Calculations on AgGaZr2 [Fm-3m, #225] with r²SCAN yield an Im ε_inter at ħω = 0.5 eV of 49, an Im ε_inter at ħω = 0.75 eV of 35, an Im ε_inter at ħω = 1 eV of 42, an Im ε_inter at ħω = 1.25 eV of 31, an Im ε_inter at ħω = 1.5 eV of 24 and an Im ε_inter at ħω = 2 eV of 23.